{"compound": "Ba6Mo3O18S", "space_group": "R3", "method": "HSE06", "heat of formation [eV/atom]": -2.40}
{"compound": "Mo5As4(110)", "space_group": "I4/m", "method": "RPBE", "DFT-RPBE adsorption energy E_ads of H [eV]": 0.11}
{"compound": "ZnRhLa", "space_group": "Pnma", "method": "r²SCAN+rVV10", "surface energy γ of the lowest-energy face in its most stable termination [J m⁻²]": 1.04}
{"compound": "Ir8MgCu8Sr15O48", "space_group": "P1", "method": "r2SCAN", "B_0 [GPa]": 130}